formula	case	method	remark	result
a shorted capacitor of tetragonal (P4mm) BaTiO3 (001) between SrO-ended SrRuO3(001) electrodes	17 cation planes thick, ending in TiO2, at -2% biaxial strain, cubic perovskite SrRuO3 strained to fit the film, abrupt single-domain model, at the interface that the polarization points toward	r2SCAN+rVV10	not checked against measurements	number of contacts per unit area between film Ti and electrode Sr atoms 26.5 per nm²; shortest Ti(film)–Sr(electrode) distance 3.37 Å; mean contact distance between the film's titanium and the electrode's strontium atoms 3.37 Å; number of contacts per unit area between film Ba and electrode Sr atoms 6.6 per nm²; shortest Ba(film)–Sr(electrode) distance 4.07 Å; mean contact distance between the film's barium and the electrode's strontium atoms 4.07 Å
P4mm PbTiO$_3$(001) slab between two SrO-terminated SrRuO$_3$(001) electrodes held at the same potential	13 cation planes thick, ending in TiO2, cubic perovskite SrRuO3 strained to fit the film, abrupt single-domain model, polarity named as it started, at the interface that the polarization points away from	r2SCAN+rVV10	not checked against measurements; the film lost most of its polarization as it relaxed	number of contacts per unit area between film Ti and electrode Sr atoms 26.6 per nm²; shortest Ti(film)–Sr(electrode) distance 3.35 Å; mean contact distance between the film's titanium and the electrode's strontium atoms 3.35 Å; number of contacts per unit area between film Pb and electrode Sr atoms 6.6 per nm²; shortest Pb(film)–Sr(electrode) distance 3.93 Å; mean contact distance between the film's lead and the electrode's strontium atoms 3.93 Å
P4mm PbZr$_{0.5}$Ti$_{0.5}$O$_3$(001) slab between two SrO-terminated SrIrO$_3$(001) electrodes held at the same potential	17 cation planes thick, ending in (Zr,Ti)O2, ordered alloy, cubic perovskite SrIrO3 strained to fit the film, abrupt single-domain model, at the interface that the polarization points toward	r2SCAN+rVV10	not checked against measurements	number of contacts per unit area between film Ti and electrode Sr atoms 12.6 per nm²; shortest Ti(film)–Sr(electrode) distance 3.55 Å; mean contact distance between the film's titanium and the electrode's strontium atoms 3.55 Å; number of contacts per unit area between film Zr and electrode Sr atoms 12.6 per nm²; shortest Zr(film)–Sr(electrode) distance 3.61 Å; mean contact distance between the film's zirconium and the electrode's strontium atoms 3.61 Å